Computed values

We ran Boltzmann transport at a constant relaxation time (r²SCAN's bands fitted to HSE06's, with spin-orbit coupling) on Sr₂GeI₂ (C2/m, monoclinic) (temperature: 600, bands: hse06) and found that its intrinsic (undoped) thermoelectric power at 600 K is -262 μV/K.
We ran Boltzmann transport at a constant relaxation time (r²SCAN's bands fitted to HSE06's, with spin-orbit coupling) on WC-type TaAs and found that its intrinsic (undoped) thermoelectric power at 600 K is 12 μV/K, its n-type conductivity mass at 600 K and a doping level of 10²⁰ cm⁻³ is 1.01 mₑ, its n-type Seebeck coefficient S (CRTA, n = 10²⁰ cm⁻³, T = 600 K) is 6 μV/K, its transport effective mass of holes for p = 10²⁰ cm⁻³ at 600 K is 0.24 mₑ, its constant-relaxation-time thermoelectric power for 10²⁰ holes/cm³ at 600 K is 19 μV/K and its Fermi surface complexity factor at 600 K for an electron concentration of 10²⁰ cm⁻³ is 3.0.
We ran Boltzmann transport at a constant relaxation time (r²SCAN's bands fitted to HSE06's, with spin-orbit coupling) on RuPo₂ (Pa3̄, cubic) (temperature: 600, bands: hse06) and found that its intrinsic (undoped) thermoelectric power at 600 K is -127 μV/K.